CrTi2S6 (C2/m) was studied in r²SCAN+rVV10, where its average Bader volume per Cr atom equals 9.1 Å^3, its average Bader volume per Ti atom equals 8.6 Å^3 and its average Bader volume per S atom equals 24.4 Å^3.
Within DFT (r2SCAN), Zr6C5O (C2/m, no. 12) is found to have an average Bader volume per Zr atom of 11.6 Å^3, an average Bader volume per C atom of 14.6 Å^3 and an average Bader volume per O atom of 12.1 Å^3.